Calculated properties

crystal & space group & system & method & remark & basal-plane diffusion activation energy Q, E$_{f}$ + E$_{m}$, stoichiometric composition at 300 °C [eV] & defect formation energy plus migration barrier along the c axis, stoichiometric crystal at 300 °C [eV] \\
\hline
molybdenum disilicide & I4/mmm & Si_Mo–V_Mo defect complex & GGA-PBEsol & the same calculation in r2SCAN missed its lab check on diffusion in compounds; a lower path may exist; may not be converged with the cell's size & 10.12 & 12.34 \\